Computed values

r2SCAN+rVV10 run on amorphous Si2N2O with NH2, OH and NH surface densities of 1.7, 3.4 and 3.4 nm⁻², respectively, etch step (*NH)2(*O)Si(OH) + HF(g) + H2O(g) → (*NH)2SiF(OH) + *OH + H2O(g) (HF breaking the Si-O back bond, with H2O as the proton's relay), at the Si that starts bonded to O at 1.62, O at 1.66, N at 1.70 and N at 1.73 Å, whose 1.66 Å bond breaks, 1.18 nm² cell (remark: one patch of a glass that a learned potential made; one site of one small amorphous model; the surface is metastable, as it has a lower form) finished: TS imag. freq. (lower limit) = 697 cm^-1
r2SCAN+rVV10 run on β-Ga2O3(010), hydroxylated, terminal OH 5.8 nm⁻², bridging OH 5.8 nm⁻², reaction O-Ga(NMe2)2* + H2O → O-Ga(NMe2)(OH)* + HNMe2 (co-reactant's ligand exchange; following O-H* + Ga(NMe2)3 → O-Ga(NMe2)2* + HNMe2; the grafted Ga is bonded to one O and one OH of the surface), 1.37 nm² cell (remark: the saddle covers only a later part of the step) finished: lower-bound estimate of the transition structure's imaginary frequency = 521 cm^-1
r2SCAN+rVV10 run on α-cristobalite SiO2(101) slab with 4.9 single Si–OH groups per square nanometer of surface, reaction O-BCl2* + N2H4 → O-BCl(NHNH2)* + HCl (co-reactant's ligand exchange; following O-H* + BCl3 → O-BCl2* + HCl; the grafted B is bonded to one O of the surface), 1.63 nm² cell (remark: the saddle covers only part of the step; so low a frequency is only rough) finished: lower bound on the imaginary barrier frequency ω‡ = 136 cm^-1
r2SCAN+rVV10 run on hydroxylated α-Al2O3(0001), with 15.3 bridging OH per nm², reaction O-H* + In(acac)3 → O-In(acac)2* + Hacac (first ligand exchange), 1.37 nm² cell (remark: crowded by its periodic images; so low a frequency is only rough) finished: lower bound on the imaginary barrier frequency ω‡ = 99 cm^-1
r2SCAN+rVV10 run on otherwise H-covered Si(110), reaction I* + H* → HI(g) (recombinative desorption) at two bonded surface atoms (Si-I and Ge-H), 1.25 nm² cell (remark: the saddle may be that of another motion; so low a frequency is only rough) finished: lower bound on the imaginary barrier frequency ω‡ = 21 cm^-1
r2SCAN+rVV10 run on bare (0001) face of hexagonal-phase La2O3, etch step SOCl2(g) → Cl (on 2 La) + SOCl (on 1 La and 1 O), with the surface's La-O formed (SOCl2 breaking its S-Cl bond), 1.20 nm² cell (remark: the saddle covers only a later part of the step; so low a frequency is only rough) finished: TS imag. freq. (lower limit) = 70 cm^-1
r2SCAN+rVV10 run on slab of Si(110) whose top-layer atoms are each capped with one H, etch step (*Si)SiH3 + *Si-H → *Si-*Si + SiH4(g) (SiH4 leaving, with a neighbour's H; once the site has reacted with 2 H2), 1.25 nm² cell (remark: the saddle covers only part of the step; so low a frequency is only rough) finished: TS imag. freq. (lower limit) = 48 cm^-1
r2SCAN+rVV10 run on hydroxylated bixbyite In2O3 (111) bearing 3.4 bridging OH/nm², reaction O-H* + SiH2Cl2 → O-SiH2Cl* + HCl (first ligand exchange), 1.78 nm² cell (remark: the saddle covers only part of the step; so low a frequency is only rough) finished: lower bound on the imaginary barrier frequency ω‡ = 116 cm^-1
r2SCAN+rVV10 run on bare (110)-oriented InAs substrate, etch step PF3(g) → F (on 1 In) + PF2 (on 1 As) (PF3 breaking its P-F bond), 1.57 nm² cell (remark: the saddle may be that of another motion; so low a frequency is only rough) finished: TS imag. freq. (lower limit) = 37 cm^-1